formula  symmetry  system  functional  d(In–P) of the most stretched bond at shear strain γ = 17.5% [angstrom]  d(In–P) of the most stretched bond at shear strain γ = 21% [angstrom]  d(In–P) of the most stretched bond at shear strain γ = 24.5% [angstrom]  d(In–P) of the most stretched bond at shear strain γ = 28% [angstrom]  d(In–P) of the most stretched bond at shear strain γ = 31.5% [angstrom]  d(In–P) of the most stretched bond at shear strain γ = 35% [angstrom]
InP  F-43m  under a constant hydrostatic pressure of 8 GPa, in shear on (111) along [11-2], other stresses relaxed, stress and strain counted from the hydrostatic state  DFT (r2SCAN)  2.494  2.498  2.503  2.508  2.514  2.519